Calculated properties

| crystal | case | method | remark | E$_a$,app along the proposed path (gas-phase reactant as reference) [eV] |
|---|---|---|---|---|
| reaction AlH3(N(CH3)3)* → AlH3* + N(CH3)3* on Al/Ir-terminated IrAl(110) precovered with 9.8 F per nm² | 1.02 nm² cell | rev-vdW-DF2 | this method missed its lab check on clean surfaces' barriers; the layer has a lower arrangement that the search missed; the surface itself rearranges; counts from the reactant's rearranged layer; the search may have missed a lower arrangement of the layer; may include a further rebuilding of the surface; no saddle was found on the path | -4.01 |
| reaction Ni(iPr-dad)2* → Ni(iPr-dad)* + iPr-dad* on Al/Ni-terminated NiAl(110) precovered with 12.2 Al per nm² | 1.64 nm² cell, iPr-dad: 1,4-diisopropyl-1,4-diazabutadiene | RPBE//rev-vdW-DF2 | the barrier may be too high, as the path starts above the reactants' lowest state; no saddle was found on the path | 2.28 |